First-principles data

Compound; Symmetry; System; Functional; Remark; N(E) within ~0.4 eV of E_F [states/eV per atom]
WMoN2; P63/mmc; neutral Mo vacancy, 32-atom cell; DFT (PBE); -; 0.369
MoAlB MAB phase; -; Ga(Al), doped with 10% gallium; r2SCAN meta-GGA; -; 0.205
NbZrO4; P-4m2, #115; neutral V(O) (4-fold site), 24-atom supercell at -2.4% (001) epitaxial strain; DFT-LDA; doubtful; 0.365
CaGa2GeTe; P63mc, #186; neutral Ge(Ga) (next to 1 Ga and 3 Te), supercell of 30 atoms; DFT (PBE); -; 0.152